First-principles data

1. rhombohedral Ni3AuSi6 (space group R-3m), r2SCAN structure: LAK + Boltzmann transport with a constant mean free path (remark: the same calculation in r2SCAN missed its lab check; so anisotropic that a polycrystal's value can lie far from the mean) apparent carrier density from the size of the mean Hall coefficient at 295 K 2.45 ×10²² cm⁻³, Hall mobility at 295 K per nm of mean free path 1.41 cm²/(V s)
2. hexagonal LaMg2Cu9 (space group P63/mmc), r2SCAN structure: PBEsol + Boltzmann transport with a constant mean free path (remark: the same calculation in r2SCAN missed its lab check) apparent carrier density from the size of the mean Hall coefficient at 295 K 3.16 ×10²² cm⁻³, Hall mobility at 295 K per nm of mean free path 1.21 cm²/(V s)
3. orthorhombic CsHg2 (space group Imma), r2SCAN structure, axes a < b < c: PBEsol + Boltzmann transport with a constant mean free path (remark: the same calculation in r2SCAN missed its lab check) apparent carrier density from the size of the mean Hall coefficient at 295 K 3.56 ×10²² cm⁻³, Hall mobility at 295 K per nm of mean free path 0.622 cm²/(V s)
4. cubic LiMgAuSn (space group F-43m), r2SCAN structure: HSE06 + Boltzmann transport with a constant mean free path (remark: the same calculation in r2SCAN missed its lab check; the lattice has imaginary phonons at 295 K in one or more functionals) apparent carrier density from the size of the mean Hall coefficient at 295 K 4.00 ×10²² cm⁻³, Hall mobility at 295 K per nm of mean free path 0.518 cm²/(V s)
5. monoclinic Ca4Pd4Si3 (space group C2/c), r2SCAN structure, axes b < c < a: r2SCAN + Boltzmann transport with a constant mean free path (remark: this method missed its lab check; the bands' parts of the mean Hall coefficient nearly cancel, so unequal scattering could change even its sign) apparent carrier density from the size of the mean Hall coefficient at 295 K 2.31 ×10²² cm⁻³, Hall mobility at 295 K per nm of mean free path 0.925 cm²/(V s)
6. hexagonal HfPtAl (space group P-62m), r2SCAN structure: r2SCAN + SOC + Boltzmann transport with a constant mean free path (remark: the same calculation in r2SCAN missed its lab check; so anisotropic that a polycrystal's value can lie far from the mean) apparent carrier density from the size of the mean Hall coefficient at 295 K 1.26 ×10²² cm⁻³, Hall mobility at 295 K per nm of mean free path 2.81 cm²/(V s)
7. hexagonal titanium monoarsenide (space group P63/mmc), r2SCAN structure: r2SCAN + Boltzmann transport with a constant mean free path (remark: this method missed its lab check; the bands' parts of the mean Hall coefficient nearly cancel, so unequal scattering could change even its sign) apparent carrier density from the size of the mean Hall coefficient at 295 K 3.01 ×10²² cm⁻³, Hall mobility at 295 K per nm of mean free path 0.875 cm²/(V s)
8. hexagonal YNiIn (space group P-62m), r2SCAN structure: HSE06 + Boltzmann transport with a constant mean free path (remark: the same calculation in r2SCAN missed its lab check; so anisotropic that a polycrystal's value can lie far from the mean) apparent carrier density from the size of the mean Hall coefficient at 295 K 3.06 ×10²² cm⁻³, Hall mobility at 295 K per nm of mean free path 1.47 cm²/(V s)
9. L12 MgAg3 (space group Pm-3m), r2SCAN structure: r2SCAN + SOC + Boltzmann transport with a constant mean free path (remark: the same calculation in r2SCAN missed its lab check) apparent carrier density from the size of the mean Hall coefficient at 295 K 19.6 ×10²² cm⁻³, Hall mobility at 295 K per nm of mean free path 0.369 cm²/(V s)
10. tetragonal LiGe (space group I41/a), r2SCAN structure: r2SCAN + Boltzmann transport with a constant mean free path (remark: this method missed its lab check; its Fermi surface is small, so slight doping could change this greatly; the bands' parts of the mean Hall coefficient nearly cancel, so unequal scattering could change even its sign) apparent carrier density from the size of the mean Hall coefficient at 295 K 0.128 ×10²² cm⁻³, Hall mobility at 295 K per nm of mean free path 3.03 cm²/(V s)
11. tetragonal Sr4In2N (space group I41/amd), r2SCAN structure: PBEsol + Boltzmann transport with a constant mean free path (remark: the same calculation in r2SCAN missed its lab check; so anisotropic that a polycrystal's value can lie far from the mean) apparent carrier density from the size of the mean Hall coefficient at 295 K 0.368 ×10²² cm⁻³, Hall mobility at 295 K per nm of mean free path 4.29 cm²/(V s)
12. tetragonal yttrium dicarbide, r2SCAN structure: r2SCAN + Boltzmann transport with a constant mean free path (remark: this method missed its lab check) apparent carrier density from the size of the mean Hall coefficient at 295 K 2.47 ×10²² cm⁻³, Hall mobility at 295 K per nm of mean free path 2.37 cm²/(V s)
13. orthorhombic Lu5Au2Te2 (space group Cmce), r2SCAN structure, axes b < c < a: PBEsol + Boltzmann transport with a constant mean free path (remark: the same calculation in r2SCAN missed its lab check; without dispersion, so weakly bound layers or chains may lie too far apart; so anisotropic that a polycrystal's value can lie far from the mean) apparent carrier density from the size of the mean Hall coefficient at 295 K 1.59 ×10²² cm⁻³, Hall mobility at 295 K per nm of mean free path 1.24 cm²/(V s)
14. orthorhombic Hf2CuSi4 (space group Cmcm), r2SCAN structure, axes c < a < b: LAK + Boltzmann transport with a constant mean free path (remark: the same calculation in r2SCAN missed its lab check; so anisotropic that a polycrystal's value can lie far from the mean) apparent carrier density from the size of the mean Hall coefficient at 295 K 1.00 ×10²² cm⁻³, Hall mobility at 295 K per nm of mean free path 2.74 cm²/(V s)
15. L12 TaRh3, r2SCAN structure: HSE06 + Boltzmann transport with a constant mean free path (remark: the same calculation in r2SCAN missed its lab check) apparent carrier density from the size of the mean Hall coefficient at 295 K 5.27 ×10²² cm⁻³, Hall mobility at 295 K per nm of mean free path 1.04 cm²/(V s)
16. tetragonal LaAuBi2 (space group P4/nmm), r2SCAN structure: r2SCAN + Boltzmann transport with a constant mean free path (remark: this method missed its lab check; without dispersion, so weakly bound layers or chains may lie too far apart; may not be converged; the bands' parts of the mean Hall coefficient nearly cancel, so unequal scattering could change even its sign; so anisotropic that a polycrystal's value can lie far from the mean) apparent carrier density from the size of the mean Hall coefficient at 295 K 5.99 ×10²² cm⁻³, Hall mobility at 295 K per nm of mean free path 0.476 cm²/(V s)
17. cubic Li2MgIn (space group Fm-3m), r2SCAN structure: PBEsol + Boltzmann transport with a constant mean free path (remark: the same calculation in r2SCAN missed its lab check) apparent carrier density from the size of the mean Hall coefficient at 295 K 6.42 ×10²² cm⁻³, Hall mobility at 295 K per nm of mean free path 0.855 cm²/(V s)
18. Ti2Rh (space group I4/mmm), r2SCAN structure: HSE06 + Boltzmann transport with a constant mean free path (remark: the same calculation in r2SCAN missed its lab check) apparent carrier density from the size of the mean Hall coefficient at 295 K 8.15 ×10²² cm⁻³, Hall mobility at 295 K per nm of mean free path 0.491 cm²/(V s)
19. orthorhombic rubidium graphite (space group Fddd), r2SCAN structure, axes a < b < c: r2SCAN + Boltzmann transport with a constant mean free path (remark: this method missed its lab check; so anisotropic that a polycrystal's value can lie far from the mean) apparent carrier density from the size of the mean Hall coefficient at 295 K 1.65 ×10²² cm⁻³, Hall mobility at 295 K per nm of mean free path 1.73 cm²/(V s)
20. Y3Ni4B4C3 (space group I4/mmm), r2SCAN structure: r2SCAN + Boltzmann transport with a constant mean free path (remark: this method missed its lab check) apparent carrier density from the size of the mean Hall coefficient at 295 K 0.982 ×10²² cm⁻³, Hall mobility at 295 K per nm of mean free path 3.12 cm²/(V s)
21. tetragonal YCu2Sn2 (space group P4/nmm), r2SCAN structure: r2SCAN + SOC + Boltzmann transport with a constant mean free path (remark: the same calculation in r2SCAN missed its lab check) apparent carrier density from the size of the mean Hall coefficient at 295 K 2.63 ×10²² cm⁻³, Hall mobility at 295 K per nm of mean free path 1.42 cm²/(V s)
22. orthorhombic LiLaSn2 (space group Cmcm), r2SCAN structure, axes c < a < b: HSE06 + Boltzmann transport with a constant mean free path (remark: the same calculation in r2SCAN missed its lab check; so anisotropic that a polycrystal's value can lie far from the mean) apparent carrier density from the size of the mean Hall coefficient at 295 K 0.399 ×10²² cm⁻³, Hall mobility at 295 K per nm of mean free path 4.83 cm²/(V s)
23. Ba5Al5Sn (space group P-6m2), r2SCAN structure: PBEsol + Boltzmann transport with a constant mean free path (remark: the same calculation in r2SCAN missed its lab check) apparent carrier density from the size of the mean Hall coefficient at 295 K 0.584 ×10²² cm⁻³, Hall mobility at 295 K per nm of mean free path 2.54 cm²/(V s)
24. hexagonal YRh5 (space group P6/mmm), r2SCAN structure: r2SCAN + Boltzmann transport with a constant mean free path (remark: this method missed its lab check; the bands' parts of the mean Hall coefficient nearly cancel, so unequal scattering could change even its sign) apparent carrier density from the size of the mean Hall coefficient at 295 K 8.17 ×10²² cm⁻³, Hall mobility at 295 K per nm of mean free path 1.06 cm²/(V s)